When a Ni dopant on a Ga site in GaAl3P4 (P-43m) (ordered alloy) is calculated with DD-RSH-CAM (remark: this method missed its lab check on levels), the luminescence band width at 300 K for capture of an electron by the defect with charge 0 is 0.25 eV.
We ran DD-RSH-CAM on B on O's site in ZrSiO4 (I41/amd) (remark: a charge may not be stable) and found that its emission linewidth at 300 K for hole capture by the +2 charge state is 1.01 eV.
When a K dopant on an Al site in InAlP2 (P-4m2) is calculated with hybrid DFT (HSE06), the luminescence band width at 300 K for capture of an electron by the defect with charge -1 is 0.29 eV.
When a K dopant on a Sc site in cubic scandium oxide (8a site, CN = 6 (O), d_avg = 2.12 Å) is calculated with DD-RSH-CAM (remark: a charge may not be stable), the luminescence band width at 300 K for capture of an electron by the defect with charge -1 is 0.76 eV.